Simulation summary

* CrFe2GaC in P4/mmm: r²SCAN+rVV10 D(E) averaged from about 0.4 eV below to about 0.4 eV above EF 0.669 states/eV per atom, degree of spin polarisation around EF -30.29 %, largest single-site spin moment (m_max) 2.200 μ_B
* Y4AsTe3 in Cmmm, neutral tellurium vacancy defect (VTe) (site 2 of 2), simulation box of 32 atoms: DFT-HSE06 D(E) averaged from about 0.4 eV below to about 0.4 eV above EF 0.414 states/eV per atom
* Zr6PtSb2 in P31m: DFT-HSE06 D(E) averaged from about 0.4 eV below to about 0.4 eV above EF 0.491 states/eV per atom
* Pt2Si in I4/mmm, Sn substituting for Pt, 1 in 16: DFT-HSE06 D(E) averaged from about 0.4 eV below to about 0.4 eV above EF 0.268 states/eV per atom
* Ti6GeSi2 in P31m, neutral Ge vacancy, 54-atom cell: DFT-r2SCAN D(E) averaged from about 0.4 eV below to about 0.4 eV above EF 0.684 states/eV per atom
* Sc6IrTeSe in P-62c: SCAN D(E) averaged from about 0.4 eV below to about 0.4 eV above EF 0.969 states/eV per atom
* Ba2IrO4 in I4/mmm, K substituting for Ba, 1 in 10: DFT-PBEsol D(E) averaged from about 0.4 eV below to about 0.4 eV above EF 0.482 states/eV per atom
* BaPt3As in C2/c, Au substituting for Pt (9-fold site), 1 in 18: DFT-HSE06 D(E) averaged from about 0.4 eV below to about 0.4 eV above EF 0.350 states/eV per atom